Computed values

| crystal | space group | case | theory | remark | result |
|---|---|---|---|---|---|
| tetragonal Ta5W4 (310) | I4/mmm | - | DFT (r2SCAN) | - | surface energy 3.39 J/m2 |
| dysprosium aluminate perovskite | - | - | r²SCAN0 | - | volume 10.0 Å³/atom |
| In3GaO6 | R3 | temperature: 900, bands: hse06, carriers: electrons, doping: 19 | AMSET without the carriers' screening of phonons (r²SCAN's bands fitted to HSE06's, with spin-orbit coupling) | - | mobility of electrons at 900 K by AMSET 29 cm²/(V s); mobility of electrons at 900 K by AMSET along the second-best axis 30 cm²/(V s); share of polar phonons in the pure crystal's scattering of electrons at 900 K 98 %; rate at which polar phonons scatter electrons in the pure crystal at 900 K 251.3 per ps; mobility with 10¹⁹ electrons per cm³ at 900 K by AMSET 25 cm²/(V s); conductivity with 10¹⁹ electrons per cm³ at 900 K by AMSET 40 S/cm |
| chalcopyrite magnesium germanium phosphide | - | - | r²SCAN+rVV10 | - | bulk modulus 73 GPa |
| monoclinic CaBi4S7 | Cm | - | a learned potential, harmonic, on a structure that the potential relaxed and DFT didn't | - | lowest optical phonon at Γ (negative if imaginary) by a learned potential -19 cm⁻¹; highest phonon at Γ without the LO shift by a learned potential 302 cm⁻¹; lowest phonon among the waves that double the cell (negative if imaginary) by a learned potential -16 cm⁻¹; most imaginary phonon (negative, or 0 if there is none) by a learned potential -19 cm⁻¹; top of the phonon spectrum by a learned potential 312 cm⁻¹ |
| tetragonal CuCd2InS4 (101) | I-42m | - | DFT-PBEsol | - | surface energy 0.52 J/m2 |
| Zn3Ta2O8 | C2/c | - | DFT (r2SCAN) | - | density 7.14 g/cm³; energy above competing phases 0 meV/atom; cohesive energy 5.72 eV/atom |
| tetragonal Ba2NbO4 | I4/mmm | - | DFT (r2SCAN) | - | formation energy -3.03 eV/atom |
| tetragonal bismuth oxytelluride | I4/mmm | gap: HSE06, wavelength: 365, period: 100, width: 30, height: 150 | an index that was given by hand | with an index that was given by hand | wire-grid extinction ratio at 365 nm 30.3 dB; wire-grid transmittance at 365 nm 65 %; film's refractive index n at 365 nm 2.86; film's extinction coefficient k at 365 nm 2.27 |
| cubic Ni7Ge | Fm-3m | - | DFT (r2SCAN) | - | formation energy -0.10 eV/atom |
| trigonal MgNi2Sn2 | P-3m1 | - | DFT (r2SCAN) | - | density 7.31 g/cm³; energy above competing phases 11 meV/atom; cohesive energy 3.75 eV/atom; states at Fermi level 0.22 per eV per atom |
| hexagonal V2AlN (10-12) | P63/mmc | - | DFT (r2SCAN) | - | surface energy 2.08 J/m2 |
| rhombohedral LiSnI3 (11-23) | R-3 | - | DFT (r2SCAN) | - | surface energy 0.08 J/m2 |
| hexagonal Cu2HfGa | P63/mmc | - | r²SCAN, from the Fermi surface | - | mean plasma frequency 4.00 eV |
| Th3B2C3 | P2/m | - | phonons alone in r²SCAN, at 300 K | - | mean free path of electrons at 300 K in r2SCAN 4.6 nm |
| tetragonal PrZn2Ga2 (110) | I4/mmm | - | DFT (r2SCAN) | - | work function 3.86 eV |